DFT results

[LDA] cubic Si5Ge3 (P-43m, no. 215), under 2 GPa pressure: lowest zone-center optical phonon frequency (negative if imaginary) = 94.76 cm⁻¹
[PET-OMat-S (machine-learned potential)] cubic TiH2, -2.25% (110) biaxial strain: lowest zone-center optical phonon frequency (negative if imaginary) = 1064 cm⁻¹
[PBEsol+D3(BJ)] antifluorite Li2Te, +1.5% uniaxial strain parallel to [001]: lowest zone-center optical phonon frequency (negative if imaginary) = 285.9 cm⁻¹
[PBEsol] 4H-ZnS: lowest zone-center optical phonon frequency (negative if imaginary) = 52.21 cm⁻¹
[SevenNet-l3i5 (machine-learned potential)] trigonal LaYCo2O6 (P-3m1, no. 164) (remark: not the ground state): lowest zone-center optical phonon frequency (negative if imaginary) = -153.4 cm⁻¹
[PBE+D3(BJ)] trigonal GeSSe (P3m1, no. 156): lowest zone-center optical phonon frequency (negative if imaginary) = 147.5 cm⁻¹
[SevenNet-l3i5 (machine-learned potential)] KLaZr2O6 (Amm2): lowest zone-center optical phonon frequency (negative if imaginary) = -34.93 cm⁻¹
[vdW-DF-cx] rock-salt NaF, +1% uniaxial strain parallel to [110]: lowest zone-center optical phonon frequency (negative if imaginary) = 231.9 cm⁻¹
[PET-OMat-S (machine-learned potential)] tetragonal Ir2NiSi6 (I4/mmm, no. 139): lowest zone-center optical phonon frequency (negative if imaginary) = 91.18 cm⁻¹
[PBE] orthorhombic Ti2N2O (Cmc21, no. 36): lowest zone-center optical phonon frequency (negative if imaginary) = 114.0 cm⁻¹
[PBEsol] orthorhombic TaTiSi2 (Cmmm, no. 65), -2% (001) biaxial strain: lowest zone-center optical phonon frequency (negative if imaginary) = 21.39 cm⁻¹
[MACE-MPA-0 (machine-learned potential)] SrPbTi2O6 (I4mm): lowest zone-center optical phonon frequency (negative if imaginary) = 37.78 cm⁻¹
[PBE+U+D3(BJ)-ATM] rhombohedral BaSc2TiO6 (R32, no. 155): lowest zone-center optical phonon frequency (negative if imaginary) = -272.4 cm⁻¹
[PBE+D4] orthorhombic CaCuOTe (Pmmm, no. 47): lowest zone-center optical phonon frequency (negative if imaginary) = -148.4 cm⁻¹
[PBEsol] orthorhombic BaTiO3, biaxially strained by -2.4% in the (001) plane, cell otherwise fixed: lowest zone-center optical phonon frequency (negative if imaginary) = 174.3 cm⁻¹, average ε∞ = 6.379, directionally averaged long-wavelength refractive index = 2.526; vs expt.: unstrained BaTiO3 (P4mm): electronic permittivity = 5.4; unstrained BaTiO3 (orthorhombic, Amm2): refractive index = 2.395 (at 589 nm, least principal value)
[CHGNet 0.3.0 (machine-learned potential)] orthorhombic HfTi2VO8 (Pmmm, no. 47): lowest zone-center optical phonon frequency (negative if imaginary) = -254.7 cm⁻¹
[MACE-MPA-0 (machine-learned potential)] monoclinic PtNiAu2 (P2/m, no. 10): lowest zone-center optical phonon frequency (negative if imaginary) = 19.68 cm⁻¹
[SevenNet-l3i5 (machine-learned potential)] tetragonal Mg2HgZnO4 (P4mm, no. 99): lowest zone-center optical phonon frequency (negative if imaginary) = 49.74 cm⁻¹
[MACE-MPA-0 (machine-learned potential)] CdHgSSe (P3m1): lowest zone-center optical phonon frequency (negative if imaginary) = 28.66 cm⁻¹
[MACE-MPA-0 (machine-learned potential)] Al3P2As (P3m1): lowest zone-center optical phonon frequency (negative if imaginary) = 83.54 cm⁻¹
[PET-OMat-S (machine-learned potential)] trigonal RbAgCl2 (P-3m1, no. 164): lowest zone-center optical phonon frequency (negative if imaginary) = 38.39 cm⁻¹
[PET-OMat-S (machine-learned potential)] orthorhombic Ba2CuCrF8 (Fmmm, no. 69): lowest zone-center optical phonon frequency (negative if imaginary) = 55.83 cm⁻¹
[PET-OMAD-S (machine-learned potential)] hexagonal Ba2Ag2CTe (P-6m2, no. 187): lowest zone-center optical phonon frequency (negative if imaginary) = -50.96 cm⁻¹
[MACE-MPA-0 (machine-learned potential)] tetragonal Ti3MoRuCo (P4mm, no. 99): lowest zone-center optical phonon frequency (negative if imaginary) = 82.93 cm⁻¹
[PET-OMAD-S+D3(BJ) (machine-learned potential)] rhombohedral In2TeSe (R3m, no. 160): lowest zone-center optical phonon frequency (negative if imaginary) = 29.22 cm⁻¹
[GFN1-xTB (tight binding)] monoclinic In2GaAl3P6 (Cm, no. 8): lowest zone-center optical phonon frequency (negative if imaginary) = 53.53 cm⁻¹
[rigid-ion Morse (force field)] monoclinic MgGeO3 (C2/m, no. 12): lowest zone-center optical phonon frequency (negative if imaginary) = 112.7 cm⁻¹
[PBEsol] Ir (Fd-3m): lowest zone-center optical phonon frequency (negative if imaginary) = -131.9 cm⁻¹
[PET-MAD-S 1.6 (machine-learned potential)] WC-type NbN, +2% uniaxial strain parallel to [1-100]: lowest zone-center optical phonon frequency (negative if imaginary) = 493.4 cm⁻¹
[Stillinger-Weber (force field)] orthorhombic Cd5Hg2SeTe6 (Imm2, no. 44): lowest zone-center optical phonon frequency (negative if imaginary) = 29.87 cm⁻¹
[PET-OMAD-S (machine-learned potential)] tetragonal Bi2Ga2AlN5 (I-4m2, no. 119): lowest zone-center optical phonon frequency (negative if imaginary) = -114.7 cm⁻¹
[MACE-MPA-0 (machine-learned potential)] orthorhombic VWO5 (Amm2, no. 38): lowest zone-center optical phonon frequency (negative if imaginary) = -452.1 cm⁻¹